Simulation summary

Compound, Space group, Functional, Magnetic moment per atom [μB/atom]
Pb2UO5, Immm, HSE06+D3, 0.00
KSnCl3, P212121, r²SCAN+rVV10, 0.00
NiCuZnSn, F-43m, r2SCAN, 0.00
monoclinic Sb₂SiO₅, P2₁/c, r2SCAN, 0.00
MnVO2, R-3m, r²SCAN+U, 0.00
tetragonal K₂Zn₁₃Te₁₄, P4₂/nmc, r²SCAN+rVV10, 0.00
orthorhombic ordered In₁.₅Ga₀.₅O₃, Pna2₁, r2SCAN, 0.00
orthorhombic CS₂ (carbon disulfide), Cmce, r²SCAN+rVV10, 0.00
Ta3O2, Aem2, r²SCAN+rVV10, 0.00
TiGeBi, P4/nmm, r2SCAN, 0.00
rhombohedral LuZnAsO, R3̄m, r²SCAN+rVV10, 0.00
Ba3LaBC25F5, R3, r2SCAN, 0.00